Simulation summary

compound & system & method & distance from the Sc atom to its nearest neighbour, O (charge 0) [Å] & displacement of the Sc atom from the lattice site (charge 0) [Å] \\
\hline
rhombohedral perovskite LaAlO$_3$ & Sc-for-Al substitution ($\mathrm{Sc_{Al}}$) & r2SCAN meta-GGA & 2.02 & 0.00 \\